First-principles data

r2SCAN run on HfO2 (hafnium oxide) [#137], substitutional Cr impurity at the Hf site, 1/8 substitution finished: net spin magnetisation per cell = 2 μ_B, maximum local spin moment = 1.730 μ_B
PBEsol run on CoNiW2P4 [#164], neutral Ni vacancy, 32-atom cell, chemical potentials of the pure elements finished: defect formation energy = 1.31 eV
HSE06 run on Ba6PtS5 [C2/m], (010) surface, 20.1 Å film finished: E_surf = 0.69 J m⁻²
r²SCAN+SOC run on L12 Pt3In [Pm-3m], (311) surface, 7.2 Å film finished: WF = 4.93 eV
r2SCAN run on Hf4ZnGaN2 [#187], neutral Ga vacancy, 32 atoms/cell finished: average displacement of first-nearest-neighbor atoms away from the defect site = -0.019 Å, largest displacement of a host atom = 0.068 Å
vdW-DF-cx run on RuOsTe2Se2 [#5] (remark: doubtful: it includes the strain energy of another functional's geometry) finished: E_f = -0.07 eV atom⁻¹
optB88-vdW run on YPdNiIn, (110) slab, approximately 9 Å thick, with Pb on the outermost In sites finished: calculated energy band gap = 0.00 eV
PBEsol run on AlSb [F-43m], Hf substituting for Al, 1 in 27 (remark: doubtful) finished: ΔE_sub = 1.68 eV
PBEsol run on Mg2SnSiN4 [#17], neutral Si vacancy, 32-atom cell, chemical potentials of the pure elements finished: defect formation energy = 11.73 eV
SCAN run on Ti3WSi8 [#21], neutral Si vacancy (next to 9 Si, 4 Ti and 1 W), 24 atoms/cell finished: D(E) averaged from about 0.4 eV below to about 0.4 eV above EF = 0.363 states/eV per atom
SCAN run on CsKH2Br4 [#97] finished: calculated energy band gap = 5.08 eV
r2SCAN run on MgSc2In [#12] finished: calculated energy band gap = 0.00 eV
rev-vdW-DF2 run on chalcopyrite zinc tin arsenide [#122], substitutional Ag impurity at the Zn site, 1/8 substitution (remark: doubtful: it includes the strain energy of another functional's geometry) finished: ΔE_sub = 1.19 eV
r²SCAN+D3(BJ) run on 2H-niobium disulfide [#194], substitutional Ga impurity at the Nb site, 1/8 substitution finished: lattice parameter along the a axis = 3.339 Å, c-axis length = 11.99 Å, average distance from the dopant site to its 6 nearest neighbors = 2.495 Å, ΔV/V (per-atom volumes) = 1.103 %
HSE06 run on Ni2Cu3Al3 [#189], (10-10) surface, 5.6-Å-thick slab finished: WF = 4.47 eV
PET-OMat-S (machine-learned potential) run on Hf2PdNi3Al2 [#156] (remark: without LO-TO splitting) finished: top zone-centre optical mode = 343 1/cm